{"formula": "hexagonal Ti5Si3", "sg": "P6_3/mcm", "case": "F trapped at a vacancy of Si", "xc": "r2SCAN+rVV10 on rescaled r2SCAN geometries", "remark": "not checked against measurements", "log₁₀ c_v for 50% F trapping at 100 °C (c_v in vacancies per host atom)": -3.0, "log₁₀ c_v for 50% F trapping at 400 °C (c_v in vacancies per host atom)": -2.2, "log₁₀ c_v for 50% F trapping at 800 °C (c_v in vacancies per host atom)": -1.8}
{"formula": "hexagonal Ti2AlN", "sg": "P6_3/mmc", "case": "F trapped at a vacancy of Ti", "xc": "RPBE on rescaled r2SCAN geometries", "remark": "not checked against measurements", "log₁₀ c_v for 50% F trapping at 100 °C (c_v in vacancies per host atom)": -13.2, "log₁₀ c_v for 50% F trapping at 400 °C (c_v in vacancies per host atom)": -7.6, "log₁₀ c_v for 50% F trapping at 800 °C (c_v in vacancies per host atom)": -5.0}